First-principles data

With r2SCAN on r2SCAN+rVV10 geometries, we obtain for an O atom (bonded to H and Si, and to Ir of the surface; donating an H bond to O) of intact adsorbed SiMe3(OH) on Ir(111) with a quarter monolayer of O adsorbed at fcc hollows in a (2×2) pattern (surface concentration Γ = 0.98 nm⁻²) a ground-state q_Bader(O) of -1.39 e, a Bader charge of O with the core hole (hole charge included) of -0.91 e and a screening electrons gained by the adsorbate with the core hole (Bader count, which overstates charge transfer) of 0.30.